Within r2SCAN+rVV10, an N atom (in N2; bonded to N, and to 3 Ta of the surface; one of 2 alike) of reacted N2O (split into N2 (on Ta) and O (on Ta)) on clean (110) surface of tantalum (coverage 0.81 per nm²) (remark: other products may be lower) is found to have a bond distance R(N–N) of 1.38 Å, a shortest N–Ta bond length to the surface of 2.11 Å, a maximum N–Ta bond distance to the substrate of 2.17 Å and a height h above the top non-H atom of the adsorbate-free slab of 1.3 Å. Substitutional Mg on the B site neighboring a N antisite on the B site in hexagonal BN (at the measured lattice, charge +1, C1 symmetry) was studied in HSE06, where its shortest N–N bond length at the defect equals 1.263 Å. Within r2SCAN+rVV10, an N atom (bonded to N) of intact adsorbed N2O on bare, unpassivated ($\bar{1}$11) surface of the monoclinic polymorph of ZrO$_2$ (coverage 0.75 per nm²) is found to have a bond distance R(N–N) of 1.12 Å and a height h above the top non-H atom of the adsorbate-free slab of 2.5 Å.